## RbZr2Ti4Si10AsTe (space group Imm2)
r2SCAN results
energy of formation: -0.67 eV per atom

## Ca3Si2Se6 (space group C2/m)
r2SCAN results
net moment: 0.00 μB per atom

## Ni8Cd2Zn5Al2 (space group I4/mmm)
r2SCAN results
volume: 12.5 Å³ per atom

## Ga2ZrSe4 (space group R3m)
HSE06 results
calculated band gap: 1.15 eV

## Li7CuSi4O12 (space group P1)
r2SCAN results
energy of formation: -2.58 eV per atom

## CoO2 (space group I4_1/amd), (110) facet, on: cation
r²SCAN+U results
remark: with the NH3 split
adsorption energy of NH3 on a metal or metalloid ion: -1.34 eV

## BAsO3 (space group R3)
r²SCAN+rVV10 results
net moment: 0.00 μB per atom

## Be2BPN4 (space group I-4)
r2SCAN results
energy of formation: -1.19 eV per atom

## Ta5Ir31Pd4 (space group P-6m2)
r2SCAN results
net moment: 0.00 μB per atom

## Y2SiBr2 (space group P-3m1)
r²SCAN+D4 results
energy of formation: -1.61 eV per atom

## Y2Sc3Si4 (space group Pnma)
LDA results
density: 4.07 g/cm³
energy above competing phases: -32 meV/atom
states at Fermi level: 0.94 per eV per atom

## Sc7Pd40Sn8Si (space group I4/mmm)
r2SCAN results
density: 9.67 g/cm³
energy above competing phases: 38 meV/atom
cohesive energy: 4.65 eV/atom
states at Fermi level: 0.22 per eV per atom

## Li3Mg22TiGe13 (space group R3), (0001) facet
r2SCAN results
remark: on the Mg12Ti side of (0001), with the saddle 0.64 eV below the gas
barrier to splitting gaseous NH3 in r2SCAN: 0.00 eV

## LaNiIrAs2 (space group P4/nmm)
r2SCAN results
bulk modulus: 145 GPa

## Mg15PdGa32O64 (space group C2/m)
r2SCAN results
energy of formation: -2.32 eV per atom

## Rh3In5AlTe (space group Fmm2), (101) facet
PBEsol results
surface energy: 1.05 J/m²

## Ga2Ge2O7 (space group P2_1/c)
HSE06 results
calculated band gap: 4.56 eV

## Sr2Si5N8 (space group Pnma)
HSE06 results
calculated band gap: 4.52 eV
lab value: Sr2Si5N8 (Pmn21): optical gap = 4.4 eV (approximate, reflection spectrum)

## KCo20As6 (space group P-3m1)
r2SCAN results
bulk modulus: 117 GPa

## Sr8O7 (space group Fm-3m)
G0W0 with spin-orbit coupling results
calculated band gap: 1.79 eV

## CsNO3 (space group Pmmn), (101) facet
r²SCAN+rVV10 results
surface energy: 0.26 J/m²

## TlCrS2 (space group R-3m), (0001) facet, alternate slab termination
r²SCAN+rVV10 results
surface energy: 0.77 J/m²

## Nb7C3N6 (space group P-31m)
r2SCAN results
volume: 11.8 Å³ per atom

## Ba2C3 (space group C2/m)
r2SCAN results
shear modulus: 14 GPa
Young's modulus: 37 GPa